DFT results

crystal	symmetry	case	functional	remark	result
RhPrGe2	Cmcm, orthorhombic	(111)-oriented surface	r²SCAN	-	surface energy 1.28 J/m^2
Cu2Ni9V3	Cmmm, orthorhombic	-	r²SCAN	-	modulus of rigidity (G) 100 GPa; elastic modulus 260 GPa
Ba3Hf5O13	Pmma	(001) surface	r²SCAN	on (001), C next to Hf, H to Hf and O	energy barrier for dissociating gaseous CH4 on the surface (r²SCAN) 1.03 eV; r2SCAN activation energy for dissociation of adsorbed CH4 1.21 eV; transition-state energy ETS for dissociative adsorption of CH4 (r²SCAN) 1.03 eV
HoNi4Au	F-43m	-	r²SCAN	4f moments left out	net spin moment 0.23 μ_B/atom
Ir3RuNa4Si4	P-42m, tetragonal	-	r2SCANh	-	net spin moment 0.00 μ_B/atom
Sn4RhSm4	Pnma, orthorhombic	-	r²SCAN	-	bulk modulus B 69 GPa
CH4	I-42m	-	r2SCAN+rVV10	-	net spin moment 0.00 μ_B/atom
ZnMgCaAs2	P3m1, trigonal	-	HSE	-	calculated minimum direct band gap 1.51 eV; calculated band gap in the presence of spin-orbit coupling 1.40 eV; theoretical density 4.18 g cm⁻³; signed distance to the hull of all other phases (positive above) -2 meV atom⁻¹
AlOs4Hf2Sb	P4/mmm, tetragonal	-	r²SCAN	-	bulk modulus B 247 GPa
Os15NiAs32	C2/m, monoclinic	H interstitial defect	the study of a defect (r2SCAN, against HSE06's band edges)	-	defect formation energy at mid-gap under the most favorable growth conditions 1.35 eV
Sr2DySbO6	P21/c	-	r²SCAN	-	bulk modulus B 147 GPa
SbCNS3F6	P-1, triclinic	-	r2SCAN+rVV10	the magnetic order is undecided	net spin moment 0.08 μ_B/atom